Calculated properties

At the r2SCAN level, an O atom (bonded to 2 Ga and 2 Zn; to 1 Ga and 2 Zn without the defect; 3.30 Å from the defect) at an O vacancy (charge 0; the missing O was bonded to 3 Ga; nearest metals Ga at 1.3 Å, Ga at 1.8 Å, Ga at 2.9 Å, Zn at 3.4 Å and Ga at 3.5 Å) in amorphous Ga-Zn-O with Ga:Zn = 2:1 (remark: such values missed their lab check; a learned potential made the glass; includes a lasting rearrangement of the glass; the sign means little, as η is near 1) shows a ¹⁷O NMR quadrupolar coupling parameter C_Q of 1.60 MHz and a quadrupolar asymmetry parameter ηQ of 0.95.
According to ωB97M-V//ωB97X-D3(BJ), the gas-phase dissociation ZrPh(OMe)3⁺ (rearranged) → Zr(OMe)3⁺ + Ph (remark: not checked against measurements) has an energy change on dissociation at 0 K of 1.77 eV.
At the r²SCAN with semicore states level, an O atom (bonded to 1 In and 3 Zn at 1.96 to 2.18 Å) in amorphous In-Zn-O with In:Zn = 1:2 (quenched structure 5, no defects) (remark: such values missed their lab check; a learned potential made the glass) shows a ¹⁷O NMR quadrupolar coupling parameter C_Q of 3.11 MHz.
At the r2SCAN level, an O atom (bonded to 1 In and 2 Ga; 3.95 Å from the defect) at an O vacancy holding two H (charge +2; as one H on metal and a hydroxyl; the missing O was bonded to 1 In and 2 Ga; nearest metals Ga at 1.9 Å, Ga at 2.2 Å, In at 2.8 Å, In at 3.4 Å and In at 3.5 Å) in a-In–Ga–Zn–O with cation ratio In:Ga:Zn = 3:1:1 (remark: such values missed their lab check; a learned potential made the glass) shows a ¹⁷O NMR quadrupolar coupling parameter C_Q of 3.95 MHz and a quadrupolar asymmetry parameter ηQ of 0.86.
According to HSE06+rVV10 on r²SCAN+rVV10 geometries, one Re atom on free-standing monolayer 1H-WS2 with a vacancy of one W and all its six S neighbours (where it lands, in a periodic sheet of 74 atoms) has an energy of the highest occupied state referenced to the atom-side vacuum level of -6.01 eV and a LUMO energy referenced to vacuum at the atom-bearing face of -5.20 eV.
At the ωB97M-V/SMD//B3LYP-D4 with no outer waters level, aqueous [SbBr(OH)2(H2O)] (seesaw, singlet) shows a HOMO eigenvalue of -9.561 eV, an ε_LUMO (orbital may be diffuse) of 0.601 eV, an implicit solvation energy of -95.3 kJ mol⁻¹ and a dipole moment μ of 6.96 D.
At the HSE06 on r²SCAN geometries level, an In atom (bonded to 6 O; 3.10 Å from the defect) at an O vacancy (charge +2; the missing O was bonded to 2 Ga and 1 Zn; nearest metals Zn at 2.1 Å, Ga at 2.4 Å, Zn at 2.9 Å, Ga at 2.9 Å and In at 3.1 Å) in InGaZnO4 (amorphous) (remark: such values missed their lab check, which had only other elements; a learned potential made the glass) shows a quadrupole coupling constant C_Q of ¹¹⁵In of 163 MHz.
According to optB86b-vdW on r²SCAN geometries, Ir impurity in nickel monoaluminide (NiAl) [Pm-3m] (Δμi ≤ 0 and vacancy E_f ≥ 0 as the only bounds on the rich limits, no limits from other compounds) (remark: the same calculation in r2SCAN missed its lab check) has an equilibrium Ea for Ni-vacancy-assisted diffusion from the ground-state site, Ni-rich of 4.27 eV and an equilibrium Ea for Ni-vacancy-assisted diffusion from the ground-state site, Al-rich of 3.21 eV.
At the r²SCAN ΔSCF level, C replacing O adjacent to Lu replacing Hf (C_O–Lu_Hf) in baddeleyite-type hafnium oxide (charge +3, on the O site with 3 Hf at 2.04 to 2.14 Å, atom: O with 3 Hf at 2.13 to 2.25 Å and 1 Lu at 2.21 Å, 2.2 Å from the defect) (remark: such values missed their lab check) shows a ΔEB(O 1s) relative to the same site in the perfect lattice of 0.79 eV, an O 1s XPS chemical shift vs. the mean of all oxygen sites in the defect-free crystal of 1.04 eV, an initial-state O 1s binding-energy shift with respect to the corresponding site in the pristine crystal of 0.78 eV and a ΔEB(O 1s) due to final-state effects (vs. the same site in the pristine host) of 0.01 eV.
According to r²SCAN+rVV10, a C atom (in C10H10Ni; bonded to H, 2 C and Ni; one of 8 alike) of reacted NiCp2 (inserted into a surface Si-Si bond) on Si(100)-(2×1), with one OH and one H on each dimer, and every OH on the same side of the row (coverage 0.85 per nm²) (remark: the surface is metastable, as it has a lower form; other products may be lower) has a d_C-H of 1.08 Å, a shortest C–C bond of 1.42 Å, a max. C-C bond distance of 1.44 Å, a d_C-Ni of 2.06 Å and a vertical distance above the highest heavy atom of the adsorbate-free surface of 4.0 Å.
According to r²SCAN+rVV10, the band of the Mo-O stretch of OH bonded to three Mo (one mode per cell) at the reacting site after the step H2O → OH* + H* (H2O dissociates at a bond to H) on Mo(110) with 0.5 ML O in threefold hollows, (2×1) (computational cell 1.1 nm² in area) (remark: not checked against measurements; the product may have lower forms) has an IR band intensity per simulation cell (electric field along the surface normal) of 1.5 km/mol.
According to r2SCAN, the 12 non-hydroxyl O atoms (those within 4 Å of the defect) at interstitial H (charge -1; as a hydroxyl; nearest metals Ga at 2.2 Å, In at 2.6 Å, Ga at 2.8 Å, Ga at 2.8 Å and Ga at 3.1 Å) in amorphous In-Ga oxide (In:Ga = 1:5) (remark: not checked against measurements; a learned potential made the glass; metals trap two of the electrons, and in HSE06 such forms are almost never as stable as charge +1; includes a lasting rearrangement of the glass; without the cell's charged background, about 0.2 eV higher per unit of positive charge) has an average initial-state O 1s core-level binding energy shift relative to the same atoms in the defect-free structure of -0.07 eV.
According to r²SCAN+rVV10, the reaction O-H* + O-GeBr3* → (O)2GeBr2* + HBr (later ligand exchange; following O-H* + GeBr4 → O-GeBr3* + HBr; the grafted Ge is bonded to one O of the surface) on OH-functionalized amorphous SiO2 (4.1 groups/nm²) (simulation box cross-sectional area: 1.45 nm2) (remark: one patch of a glass that a learned potential made) has a TS bond length of the new H-Br bond of 1.73 Å, a TS bond length of the new Ge-O bond of 1.84 Å, a TS bond length of the new H-O bond of 1.03 Å, a transition-state O-H bond length, shorter of the two bonds broken of 1.18 Å, an interatomic O-H distance at the TS for the longer of two bonds that break of 1.48 Å and a saddle-point distance R(Ge···Br) of the bond broken in the reaction of 2.86 Å.
According to r²SCAN-D4/SMD//B3LYP-D4, the aqueous cleavage of the Si-O bond of Si(OH)F2-OH by F⁻ with NH4⁺ (3 further explicit waters, etchant at 1 mol/L, its parts already together, associative path) (remark: this method missed its lab check) has a Gibbs energy change ΔG for forming the prereaction complex from the separated reactants at 25 °C of -6.9 kJ mol⁻¹, a Gibbs free energy change at 25 °C from the separated reactants to transition state 1 (Si-F bond-forming step) of 14.6 kJ mol⁻¹, a G_rel of the 1st intermediate (adduct, T = 25 °C, referenced to separated reactants) of -14.9 kJ mol⁻¹, a relative Gibbs energy of the adduct INT2 (25 °C, separated reactants as zero) of 30.7 kJ mol⁻¹, a Gibbs energy ΔG at 25 °C of transition state 3 (silicon–oxygen bond cleavage accompanied by hydrogen transfer) referenced to infinitely separated reactants of 29.5 kJ mol⁻¹ and a Gibbs free energy of the product complex relative to the separated reactants at 25 °C of 9.4 kJ mol⁻¹.
According to r2SCAN, germanium telluride (GeTe) [R3m] (polar rhombohedral, shear system (11-20)[-1101], other five stress components relaxed) (remark: the structure may change to another form before the highest stress) has a min. Ge-Te distance at max. stress (neighbors defined at zero strain) of 2.8 Å and a length of the longest original Ge–Te bond at the stress maximum of 3.79 Å.
According to r²SCAN with HSE06 band edges + a polaron self-interaction correction, K replacing Sc (K_Sc) in ScAl7N8 [Cm] (chemically ordered alloy) (remark: the host's gap may be too narrow) has an ε(-/2-) − Ev of 2.79 eV and an Ec − ε(-/2-) of 2.56 eV.
At the r2SCAN level, sodium interstitial at the C-core 30-degree Shockley partial in silicon carbide (SiC) [F-43m] (Burgers vector 1/6⟨112⟩, line along ⟨110⟩, glide plane (111), core structure: glide set, with its core atoms paired along the line, one defect per 12.3 Å of line) shows a shortest interatomic distance from Na in the bulk crystal (charge state +1) of 1.99 Å and a Lowdin charge of Na, bulk defect in charge state +1 of 0.80 e.
According to ωB97M-V//ωB97X-D3(BJ), the gas-phase ligand exchange NbI5 + SiCl4 → NbClI4 + SiCl3I (remark: not checked against measurements) has a ΔH‡ (298 K, singlet path, vs. separated reactants) of 97.3 kJ mol⁻¹.
At the RPBE//r²SCAN+rVV10 level, the reaction N-Al(NH2)(OiPr)* + NH3 → N-Al(NH2)2* + iPrOH (co-reactant's ligand exchange; following N-H* + AlMe2(OiPr) → N-AlMe(OiPr)* + CH4 and then N-AlMe(OiPr)* + NH3 → N-Al(NH2)(OiPr)* + CH4; the grafted Al is bonded to one N and two NH2 of the surface) on β-Si3N4(0001) with NH2 at 6.0 × 10¹⁴ cm⁻² and NH at 6.0 × 10¹⁴ cm⁻² (simulation box cross-sectional area: 1.50 nm2) (remark: r2SCAN+rVV10 missed its lab check on barriers) shows a relative energy of the TS (separated reactants = 0) of 1.21 eV and a back-reaction barrier from the surface-bound products of 0.99 eV.
According to transition-state theory on RPBE with r²SCAN+rVV10's prefactor, a S adatom on Ir(100) (remark: the same calculation in r2SCAN+rVV10 missed its lab check on barriers) has a rate constant k_hop(25 °C) per path, easiest direction of 0.082 s⁻¹, a rate constant k_hop(100 °C) per path, easiest direction of 45 s⁻¹, a rate constant k_hop(250 °C) per path, easiest direction of 61000 s⁻¹ and a rate constant k_hop(400 °C) per path, easiest direction of 3.3e+06 s⁻¹.
According to harmonic transition-state theory on optB88-vdW//rev-vdW-DF2, the reaction Ru(Me-amd)2(CO)2* → Ru(Me-amd)2(CO)* + CO* on Ru(10-15) precovered with 11.8 H per nm² (1.69 nm² cell, Me-amd: N,N'-dimethylacetamidinate) (remark: the same calculation in rev-vdW-DF2 missed its lab check on clean surfaces' barriers; an adsorbed state may be short-lived; DFT didn't follow the whole path; may be too fast, as any rise to the separated fragments isn't counted) has a 200 °C forward rate constant, log10(k/s⁻¹) of 8.3, a 300 °C forward rate constant, log10(k/s⁻¹) of 9.2 and a 400 °C forward rate constant, log10(k/s⁻¹) of 9.7.
According to r2SCAN, platinum dialuminide (PtAl2) [Fm-3m] (fluorite structure, (001)[100] shear, other stress components relaxed) (remark: past the first instability in r2SCAN) has a deformation energy (8.8% strain in shear) of 18.1 meV per atom.
According to PBEsol, the band of the Al-O stretch of OH bonded to two Al (one mode per cell) at the reacting site after the step O-H* + SiCl4 → O-SiCl3* + HCl on hydroxylated α-Al2O3(0001) (15.3 bridging OH/nm²) (computational cell 1.4 nm² in area) (remark: the product may have lower forms) has a ⟨d⟩ of the stretching bonds of 1.814 Å.
According to r2SCAN, MoP [P-6m2] (WC-type structure, in tension along [0001], other stresses relaxed) has a volumetric strain at a tensile strain of 15% of 3.9 %.
At the harmonic transition-state theory on RPBE//rev-vdW-DF2 level, the reaction Ti(N(CH3)2)2Cl2* → Ti(N(CH3)2)2Cl* + Cl* on Al-terminated γ-TiAl(110) precovered with 5.8 C2H5 per nm² (slab area 1.37 × 10⁻¹⁴ cm² per cell) (remark: the barrier may be too high, as the path starts above the reactants' lowest state; the surface itself rearranges; may include the slab's own magnetism; the program warned about an electronic state; the layer rearranges into a higher form than its reference, and a lower one may exist; may include a further rebuilding of the surface; may be too fast, as any rise to the separated fragments isn't counted) shows a log10 of the reactive sticking probability at 300 °C, assuming no blocking by the layer of -30.3.
According to r²SCAN+rVV10, Zn/Zr co-substituted wurtzite AlN with cation-site fractions of 16.7% Zn and 16.7% Zr ((0001) thin film, in-plane biaxial strain +3%, one Al32Zn8Zr8N48 quasirandom supercell, homogeneous ferroelectric switching along the path through the planar h-BN-like configuration) (remark: not checked against measurements) has a polarization switching barrier of 150.8 meV per formula unit, an end-point energy difference of the switching path (final minus initial) at fixed dopant arrangement of -6.8 meV per formula unit and a spontaneous polarisation along c, taken as half the switched charge of 101.6 μC/cm².
According to r2SCAN, sphalerite-structure AlN:(Mg,Mo) with 6.25 at.% Mg and 2.08 at.% Mo relative to all cations (σ = 0, single SQS configuration, Al44Mg3MoN48) (remark: not checked against measurements) has a relative energy with respect to the wurtzite phase of 40.4 meV per formula unit.
At the PBEsol on HSE06 geometries level, Zn replacing Ga adjacent to Zn replacing Ga (Zn_Ga–Zn_Ga) in hexagonal gallium nitride (charge -1, spin 1/2, about Cs symmetry, nucleus: Ga with 4 N at 1.92 to 1.95 Å, 1.92 Å from the atom with the most spin) (remark: the isotropic part lacks core polarization) shows a ⁶⁹Ga isotropic hyperfine coupling of -53.6 MHz and a dipolar hyperfine coupling T(⁶⁹Ga) (A∥ = A_iso + 2T) of -1.80 MHz.
At the rev-vdW-DF2 level, a bilayer of WSSe (S-W-Se from the bottom) on WSSe (Se-W-S from the bottom) sliding from AbA BcB to AbA CaC stacking (compressive normal stress of 8 GPa across the layers, letters run bottom to top, capital letters denote anions) (remark: the same calculation in r2SCAN+rVV10 missed its lab check; sensitive to the choice of valence shells) shows a domain wall width w_shear (FK model) of 2.11 nm.
At the r2SCAN level, the Ru_Ni substitutional defect at the (111) twin boundary in MnP-type NiSi (Ni substitutional site, 1.6 Å off the boundary plane, 1 solute/1.14 nm²) (remark: not checked against measurements) shows an impurity segregation energy with respect to a substitutional lattice site in bulk NiSi (negative if bound) of 0.30 eV.
At the HSE06 level, Ir replacing In (Ir_In) in InAl3As4 [P-43m] (chemically ordered alloy) (remark: spin-orbit coupling matters here, and is left out; less sure for a partly filled d or f shell) shows an ε(+/0) − Ev of 0.77 eV, a donor ionization energy (+/0) of 1.38 eV, an acceptor ionization energy (0/-) of 1.13 eV and an Ec − ε(0/-) of 1.02 eV.
According to ωB97M-V//ωB97X-D3(BJ), the gas-phase silylation reaction CoCl2 + Si2H6 → Co(SiH3)Cl + SiH3Cl (remark: not checked against measurements) has a molar reaction enthalpy ΔrH at T = 298 K of 50.0 kJ mol⁻¹, a Gibbs free energy change for the reaction at 100 °C and 1 bar of 44.9 kJ mol⁻¹, a Gibbs free energy change for the reaction at 200 °C and 1 bar of 43.7 kJ mol⁻¹, a Gibbs free energy change for the reaction at 300 °C and 1 bar of 42.5 kJ mol⁻¹ and a Gibbs free energy change for the reaction at 400 °C and 1 bar of 41.5 kJ mol⁻¹.